First-principles data

At the r²SCAN+rVV10//rev-vdW-DF2 level, SiH3N(CH3)2 adsorbed on Si-terminated MnP-type RhSi(011) (axes b < a < c) precovered with 3.8 PF3 per nm² (1.58 nm² cell) (remark: the same calculation in rev-vdW-DF2 missed its lab check on clean surfaces; the layer rearranges into a higher form than its reference, and a lower one may exist; an adsorbed state may be short-lived; it may split as it lands) shows a ΔE_ads (negative for stable adsorption) of -1.10 eV and a change in adsorbate binding energy from the clean surface (positive = weakened, negative = strengthened) of 0.89 eV. At the r2SCAN meta-GGA level, an ordered alloy with Al on 1 of 8 Ga sites in GaAs in F-43m (neutral Ga7AlAs8 cell of symmetry F-43m, in shear on (111) along [11-2], other stresses relaxed) shows a relative volume change at 1.4% shear strain of 0.0 %, a relative volume change at 3.5% shear strain of 0.0 %, a relative volume change at 7% shear strain of -0.1 %, a relative volume change at 10.5% shear strain of -0.2 %, a relative volume change at 14% shear strain of -0.4 % and a relative volume change at 17.5% shear strain of -0.6 %. According to binary-encounter-Bethe (BEB) theory on G0W0 levels//ωB97X-D3(BJ), gaseous Co(vtms)(CO)2(NO) (name: dicarbonyl(nitrosyl)(vinyltrimethylsilane)cobalt) (remark: not checked against measurements; spin-contaminated) has a total electron-impact ionization cross section Q_ion(8 eV) of 0.0142 Å², a total electron-impact ionization cross section Q_ion(10 eV) of 0.492 Å², a total electron-impact ionization cross section Q_ion(12 eV) of 1.49 Å², a total electron-impact ionization cross section Q_ion(15 eV) of 3.81 Å², a total electron-impact ionization cross section Q_ion(20 eV) of 9.99 Å² and a total electron-impact ionization cross section Q_ion(30 eV) of 19.7 Å². According to RPBE//rev-vdW-DF2, the formation of 2 OH* from H₂O* and O* on the Al/Ru-terminated (110) facet of RuAl has an Ea relative to separately adsorbed reactants of 0.48 eV. According to r2SCAN meta-GGA, Sn incorporated on the C sublattice (Sn_C) in C1 Ti1 in Fm3̄m (rich limits set by the pure elements or spontaneous vacancies, ignoring other compounds) (remark: not checked against measurements) has a Sn impurity formation energy in the Ti-rich limit, referenced to bulk Sn of 6.06 eV and a Sn impurity formation energy in the C-rich limit, referenced to bulk Sn of 6.87 eV. According to HISS, interstitial O atom in the vicinity of the a-Al₂O₃/a-InGaZnO₄ interface (1.5 Å into the amorphous InGaZnO4 from interface 2, bonded to 1 In + 2 O at charge +2, bonded to 1 Al + 1 Ga + 1 In + 1 Zn at charge -2, Fermi level at the VBM of amorphous InGaZnO4, against O2 molecules) (remark: one site in one model; includes a wider rearrangement of the stack; not converged with the cell's size; its depth differs with its charge; not checked against measurements) has an E_form(q = -2) of 5.04 eV. According to r²SCAN ΔSCF on r²SCAN+rVV10 geometries, an N atom (bonded to 3 Pt of the surface) of adsorbed atomic N on bare Pt(111) (coverage 0.94 per nm²) (remark: not checked against measurements) has a N 1s BE shift from N with 3 bonded H neighbors in NH₃ vapor (WF of the adsorbate-free surface added) of -2.32 eV, a nitrogen 1s chemical shift (initial-state part, relative to nitrogen bonded to 3 H in NH₃ vapour, after adding the work function of the surface without adsorbates) of 3.80 eV and a final-state (FS) term of the N 1s CLS (ref. N bound to 3 H in NH₃ gas, adsorbate-free surface WF added) of -6.12 eV. At the HISS level, Cl on O's site in amorphous In-Zn oxide (In:Zn = 5:1) (mean over sites) (remark: a learned potential made the glass; not checked against measurements; a lower hop is often missed; one hop doesn't show how mobile it is) shows a minimum hopping barrier Eb of Cl in charge state +1 of 1.99 eV. At the DD-r²SCAN level, Li incorporated on the Zn sublattice adjacent to Li incorporated on the Zn sublattice (Li_Zn–Li_Zn) in Ga1 In1 O4 Zn1 in P2/m (with its cations ordered, net spin 1 μB at charge -1 and 0 μB at charge -2) (remark: the pair isn't bound at some charges; from an extrapolated curve; such barriers missed their lab check, and real ones can be far lower) shows an Eb (Marcus), electron capture, q = -1 of 0.03 eV, a classical hole capture barrier at charge -2 from the configuration coordinate diagram of 0.03 eV and a Marcus barrier for hole capture in charge state -2 of 0.01 eV. At the RPBE//rev-vdW-DF2 level, the elementary step SiH₂Cl₂* → SiH₂Cl* + Cl* on CoSi(100) (Co/Si termination, CH₂CHCH₂ precoverage 3.4 nm⁻²) (1.17 nm² cell) (remark: the saddle has no imaginary mode on a rigid slab; the layer rearranges into a higher form than its reference, and a lower one may exist) shows a transition-state energy referenced to the vapour-phase reactant of 1.06 eV and a difference in gas-referenced transition-state energy between the covered and clean surfaces (covered − clean) of 1.40 eV. At the optB86b-vdW on r²SCAN geometries level, Sb incorporated on the Ta sublattice (Sb_Ta) in C1 Ta2 in P3̄m1 (remark: not checked against measurements) shows a solution energy of Sb relative to bulk Sb and bulk Ta of 3.91 eV. At the HSE06 on r²SCAN+rVV10 geometries level, antipolar orthorhombic (Pbca) HfO2 with Sn on 6.25% of the cation sites (clamped to the polar phase's (111) plane at -2% biaxial strain, in its own lowest orientation, one quasi-random Hf30Sn2O64 cell) (remark: not checked against measurements) shows a calculated bandgap energy (counting any defect levels) of 5.80 eV. At the rev-vdW-DF2 level, the splitting of surface-bound CH₃CH₂OH into surface-bound CH₃CH₂O and H on the molybdenum (110) surface already carrying 2.3 cyclopentadienyl ligands per square nanometer (1.75 nm² cell) (remark: not checked against measurements) shows a ΔE_rxn (species adsorbed separately) of -1.58 eV. At the rev-vdW-DF2 level, the reaction SiH₂I₂* → SiH₂I* + I* on Si-terminated IrSi(011) (axes b < a < c) precovered with 7.6 Si per nm² (1.57 nm² cell) (remark: this method missed its lab check on clean surfaces' barriers; DFT didn't follow the whole path; it binds differently on the clean surface; the clean surface's value is doubtful) shows a difference in gas-referenced transition-state energy between the covered and clean surfaces (covered − clean) of 0.01 eV. According to r²SCAN+rVV10, the etch step (*Si)2(*SiH)SiH + H(g) → (*Si)2SiH2 + *SiH (H• breaking the Si-Si dimer bond; doped with P; P in place of a subsurface Si, two bonds from the site) on hydrogen-passivated Si(100)-2×1 surface with one hydrogen atom on each dimer atom (1.18 nm² cell) (remark: not checked against measurements; a state is metallic, and so sensitive to the k-mesh) has a relative energy of the product at the best site found (separated reactants as zero) of -1.91 eV. At the rev-vdW-DF2 level, the reaction MoBr4* + Si* → MoBr3* + SiBr* on Si-terminated hexagonal MoSi2(10-11) (remark: a much lower path may exist; further bonds break past the saddle) shows a breaking Mo-Br bond distance at the TS of 2.77 Å, a forming Br-Si bond distance at the TS of 2.71 Å, a ν_imag of the transition state (magnitude, slab frozen) of 40 cm-1, a transition-state net Bader charge of the adsorbate of -0.86 e and a ZPVE correction to the forward barrier height of -0.02 eV. According to r2SCAN meta-GGA, N at the Σ7 (321) symmetric tilt boundary with a [1̄11] tilt axis in bcc tungsten (1.06 solute atoms per nm²) (remark: this method missed its lab check) has an E_seg at the most stable site (reference: most stable site in bulk W, negative = bound) of -2.30 eV. According to PBE0-D3(BJ)/SMD//B3LYP-D4, the aqueous silicon oxynitride etch step in which water breaks the Si-N bond of the model cluster Si(OSiH₃)₂(NH₂)-NHSiH₃ with the help of NH₃ (3 further explicit waters, etchant at 1 mol/L, associative path) (remark: this method missed its lab check; in ωB97M-V/SMD it lies below a neighboring minimum, so is no barrier from that side) has a Gibbs free energy of TS3 (H transfer) relative to the separated reactants at 25 °C of 4.8 kJ/mol. According to r²SCAN+rVV10, the reaction F* + SiF3* → SiF4 (ligand's removal by a reducing agent's fragment; following SiF4 → SiF3* + F*; the grafted Si is bonded to two Cu of the surface) on uncovered Cu(111) surface (0.88 nm² cell) (remark: not checked against measurements) has a ΔE‡ of 0.34 eV and an activation energy of the reverse reaction starting from the adsorbed products of 0.17 eV. According to r²SCAN on r²SCAN+rVV10 geometries, a surface Ga atom (bonded to 3 O, and to C of the adsorbate; 0.3 Å above the adsorbate-free surface's top heavy atom) beside reacted AlMe2(OiPr) (split into C4H10AlO (on Ga and O) and CH3 (on Ga)) on bare (010) β-Ga₂O₃ (coverage 0.73 per nm²) (remark: the surface is metastable, as it has a lower form; other products may be lower) has a net Bader charge of the gallium atom in the ground state of 1.67 e and a Ga Bader charge (core-hole state, incl. hole charge) of 2.02 e. At the one-shot HSE06 on r²SCAN+rVV10 orbitals and geometries level, a free-standing (011) film of 4 cation layers cut from polar orthorhombic (Pca21) ZrO2 (polar axis c, with 3 H2O taken up on each face and 1 × (H⁺ taken off on the positive face and H⁺ added on the negative face) per 38 Å² cell) (remark: not checked against measurements) shows a surface formation energy (mean of both faces, relative to the crystal and free H2O at 0 K) of -0.09 J/m^2 and an E_rel w.r.t. monoclinic P21/c bulk and H₂O(g) at 0 K of 10.4 meV per cation. According to HSE06 hybrid DFT, Sr incorporated on the Hf sublattice adjacent to W incorporated on the Hf sublattice (Sr_Hf–W_Hf) in ordered Hf₀.₅Zr₀.₅O₂ in Pc (polar orthorhombic phase, Hf and Zr in alternate (001) planes, charge +1, spin 1/2, about C1 symmetry, nucleus: O with 1 Hf at 2.08 Å, 1 O at 2.08 Å, 1 Zr at 2.10 Å and 1 Sr at 2.32 Å, with the most spin) (remark: this charge is never the stable one) has a ¹⁷O hyperfine coupling (Axx + Ayy + Azz)/3 of -55.5 MHz, an A_dip(¹⁷O) (A∥ = A_iso + 2A_dip) of -96.7 MHz, a ¹⁷O quadrupolar coupling constant CQ of -10.1 MHz, an asymmetry of the EFG tensor of 0.37, a N↑ − N↓ in the atom's Voronoi cell of 0.599 electrons and an atomic s spin population ρs (PAW sphere) of 0.011 electrons. At the DFT-LDA level, wurtzite AlN co-doped with Li (4.17% of cation sites) and Ta (4.17% of cation sites) (stress-free, one quasi-random Al44Li2Ta2N48 cell, lowest unconstrained path found for polarization reversal in 48 formula units) (remark: not checked against measurements) shows a ferroelectric switching barrier of 78.2 meV per formula unit. According to harmonic transition-state theory on r²SCAN+rVV10//rev-vdW-DF2, SiICH₃* → SiCH₃* + I* on Si-terminated ZrSi₂(021) (c < a < b) (remark: the same calculation in rev-vdW-DF2 missed its lab check on barriers) has a log10(kf/s⁻¹) at 200 °C of 11.0, a log10(kf/s⁻¹) at 300 °C of 11.3, a log10(kf/s⁻¹) at 400 °C of 11.5 and a log10 kb (s⁻¹ per site, unit coverages) at 300 °C of 2.4.